First-principles data

| formula | symmetry | case | theory | remark | result |
|---|---|---|---|---|---|
| the gas-phase dissociation HfH2Cl⁺ → HfHCl⁺ + H | - | - | ωB97M-V//ωB97X-D3(BJ) | not checked against measurements | dissociation energy at 0 K 2.96 eV |
| a free-standing (-101) film of 12 cation layers cut from monoclinic (P21/c) Hf0.5Zr0.5O2 | - | Hf and Zr in alternate planes, bare | one-shot HSE06 on r2SCAN+rVV10 orbitals and geometries | this method missed its lab check; the k-mesh can miss a band edge | ionisation energy (from the bulk band edge, mean of both faces) 7.62 eV |
| dissociative ionization of gaseous AlHCl into AlH + Cl⁺ + 2 e⁻ by electron impact | - | - | B2GP-PLYP-D3(BJ)//ωB97X-D3(BJ) | not checked against measurements | thermochemical threshold energy at 0 K 16.54 eV |
| T-phase (P42/nmc) ZrO2 (001) film with 7 layers of metal ions and vacuum on both sides | - | bare slab, Miller indices for a 3.6 × 3.6 × 5.2 Å cell | r2SCAN+rVV10 | not checked against measurements | surface energy (mean of both faces) 1.65 J/m2; energy relative to the bulk monoclinic (P21/c) phase 440.7 meV per cation; energy of the crystal that it was cut from relative to the bulk monoclinic (P21/c) phase 60.9 meV per cation; magnitude of the difference between its faces' vacuum levels 0.01 eV |
| amorphous InGaZnO4 of low density (5.24 g/cm³) | - | Zn atom (bonded to 4 O at 1.93 to 2.02 Å) (the lower in coupling of 2 such), defect-free, quenched sample 8 | r2SCAN | such values missed their lab check; a learned potential made the glass | quadrupole coupling C_Q of ⁶⁷Zn -22.3 MHz; field-gradient asymmetry η 0.86 |
| Mg-Zr co-doped wurtzite GaN with 25% Mg and 25% Zr on the cation sites | - | zero external stress, random alloy modelled by one Ga24Mg12Zr12N48 SQS | HSE06 | not checked against measurements | static permittivity perpendicular to c (at fixed strain) 10.70; static permittivity along c (at fixed strain) 15.38 |
| TiSi2 | Fddd | Mg solute, chemical-potential range limited by precipitation of the pure elements or by vacancies forming spontaneously, without other compounds as competing phases | r2SCAN | this method missed its lab check | equilibrium activation energy of diffusion by Si vacancies, from its most stable site (Ti-rich) 2.33 eV; equilibrium activation energy of diffusion by Si vacancies, from its most stable site (Si-rich) 3.21 eV |
| antipolar o-HfO2 (Pbca) with 6.25% Al cation substitution compensated by 1.56% vacancies on the O sublattice | - | 0% biaxial strain relative to the polar phase's (001) plane, lowest-energy orientation for this phase, one Hf30Al2O63 SQS cell | HSE06 on r2SCAN+rVV10 geometries | not checked against measurements | energy relative to the polar Pca21 film 9.8 meV per formula unit |
| F-43m SiGe with [N_Ge] = 1.5×10²¹ cm⁻³ (6.25% of Ge sites) | - | ordered alloy host, periodically repeated neutral impurities of 3m point symmetry, r2SCAN lattice of the dopant-free host, spin-orbit coupling not included | r2SCAN | not checked against measurements; another form is close in energy, and other methods may prefer it; one dopant per cell can't show mixed charge states | number of free carriers per dopant in the host's bands 0.00 |
| a-InZnO (In:Zn = 1:3) | - | O atom (bonded to 1 In and 3 Zn; 2.97 Å from the defect) at interstitial H (charge +1; as a hydroxyl; nearest metals Zn at 2.3 Å, Zn at 2.4 Å, Zn at 2.4 Å, Zn at 2.6 Å and Zn at 2.6 Å) | r2SCAN | not checked against measurements; a learned potential made the glass; without the cell's charged background, about 0.2 eV higher per unit of positive charge; with the core hole its sign may differ | initial-state O 1s binding-energy shift (relative to its element's mean in the defect-free film) 0.03 eV; initial-state O 1s binding-energy shift (relative to the same atom without the defect) 0.09 eV |
| the reaction HCl* → Cl* + H* on Ir(111) precovered with 5.8 O per nm² | - | 1.03 nm² cell | rev-vdW-DF2 | - | Cl-H distance in the transition state (breaking bond) 1.45 Å; magnitude of the transition state's imaginary frequency (rigid slab) 371 cm-1; net Bader charge on the adsorbate in the transition state 0.01 e; zero-point correction to the forward barrier -0.10 eV |
| interstitial H in the SiO2/Si(110) interface region | - | 2.2 Å into the Si from interface 1, bonded to 2 Si at charge +1, bonded to 1 Si at charge -1 | HISS | one site in one model; one charge is only metastable; the same calculation in HSE06 missed its lab check | transition level above valence band of Si (+1/0) 1.49 eV |
| hydroxylated (101) surface of α-cristobalite SiO2 with 4.9 single silanol groups nm⁻² | - | etch step (*CH2)2(*O)SiF + HF(g) + H2O(g) → (*CH2)(*O)SiF2 + *CH3 + H2O(g) (HF breaking the Si-C back bond, with H2O as the proton's relay; CH2 in place of two of the site's O neighbours), surface area of 1.63 nm² per cell | ωB97M-V//r2SCAN+rVV10 with a CCSD(T) cluster correction | not checked against measurements | co-adsorption energy of both molecules before reaction (negative if bound) -1.18 eV; reaction energy (from the separated reactants to the separated products) -1.00 eV; reaction energy (from the separated reactants to the adsorbed products, before desorption) -1.47 eV; desorption energy of the gaseous product 0.47 eV |
| Yb-substituted wurtzite GaN (8.33% cation-site substitution) | - | zero external stress, random alloy modelled by one Ga44Yb4N48 SQS | r2SCAN+rVV10 | not checked against measurements | static permittivity perpendicular to c (at fixed strain) 9.87; static permittivity along c (at fixed strain) 11.23 |
| ferroelectric orthorhombic HfO2 | - | hafnium-vacancy-assisted migration of hafnium-site titanium, path: the lowest for long-range travel along one line, charge -4 | HSE06 | a rival form or path lies close; not checked against measurements | migration volume (positive if pressure raises the barrier) -3.4 Å³; slope of the migration barrier with tensile biaxial strain in the (001) plane 104 meV/%; slope of the migration barrier with tensile strain under uniaxial stress along [100] 13 meV/% |
| 4H-SiC | P63mc | interstitial O, 4H polytype, charge -2, no free-carrier scattering, averaged over directions | r2SCAN + T-matrix and Boltzmann transport | this method missed its lab check on dopants that give free carriers; the defect's scattering is probably a little low | threshold defect concentration (lowering the lattice thermal conductivity at 300 K by 10%) 1.3e+19 cm⁻³; threshold defect concentration (lowering the lattice thermal conductivity at 300 K by 50%) 2e+20 cm⁻³ |
| gaseous AlCl2(OtBu) | - | - | PBE0-D3(BJ) | - | dipole moment 2.27 D; HOMO energy -8.49 eV; calculated HOMO-LUMO gap 7.47 eV; zero-point energy 340.1 kJ/mol; standard entropy at 298 K 430 J/(mol K); harmonic wavenumber of the strongest infrared band 1105 cm-1 |
| Al8Mo3 | C2/m | Mo excess of 0.2 at.%, monoclinic cell setting with β = 101° | r2SCAN + dilute-defect thermodynamics | this method missed its lab check on diffusion in compounds; a lower path may exist; uses lower magnetic states in which it wasn't relaxed | effective activation energy at 300 °C of diffusion by the Mo vacancy, formation plus migration (along b) 7.05 eV; effective activation energy at 300 °C of diffusion by the Al antisite-vacancy pair, formation plus migration (along b) 11.03 eV; effective activation energy at 300 °C of diffusion by the divacancy, formation plus migration (along b) 7.25 eV |
| bare Ni(100) following hydrogen adsorption, 1.0 × 10¹⁴ cm⁻² H added | - | removal of one surface atom as Ni(g), surface area of 0.96 nm² per cell | RPBE//r2SCAN+rVV10 | not checked against measurements; an upper bound | removal energy (at the easiest site found, with any ligands taken from the surface) 4.58 eV |
| gaseous TiF3(OH) | - | name: trifluoro(hydroxo)titanium | binary-encounter-Bethe (BEB) theory on Hartree-Fock orbitals with an ωB97M-V threshold | not checked against measurements; Hartree-Fock's electronic state may differ from DFT's | peak total electron-impact ionization cross section 7.09 Å²; electron energy at the peak of the ionization cross section 118 eV |
| gaseous CoCl2(SMe2) | - | name: dichloro(dimethyl sulfide)cobalt | ωB97M-V without VV10//ωB97X-D3(BJ) | - | dipole moment 5.77 D |
| loss of Cl⁻ from TaCl5(NH3) on gas-phase electron attachment to leave neutral TaCl4(NH3) | - | - | r2SCAN-D4//ωB97X-D3(BJ) | not checked against measurements | thermochemical threshold energy at 0 K 0.37 eV |
| Cu | Fm-3m | interstitial nitrogen atom paired with a substitutional sulfur atom on the copper site, pair at 3.36 Å in a cell of 108 lattice sites, no bridging host atoms, 6 Cu in the first shell of N | r2SCAN | not checked against measurements | binding energy (positive if they attract) 0.181 eV |
| gaseous Sn(SH)3⁻ | - | singlet, anion of: tris(sulfanyl)tin | ωB97X-D3(BJ) | - | zero-point energy 0.731 eV; lowest harmonic wavenumber 94 cm-1; highest harmonic wavenumber 2752 cm-1 |